| Compound | System | Theory | Distance from the Mn center to the ligand's coordinated ring nitrogen [Å] | Bond length R(Mn–OH) [Å] | Minimum Mn–O(H2O) bond distance [Å] | Longest Mn–OH2 bond length [Å] |
|---|---|---|---|---|---|---|
| [Mn(C3H4N2)(OH)(H2O)4]+ (solvent: water) | distorted octahedral, sextet, ligand bound by 1 ring N, protonated at ring N; ligand, in any protonation state: imidazole | B3LYP-D4/C-PCM with no outer waters | 2.171 | 2.046 | 2.237 | 2.561 |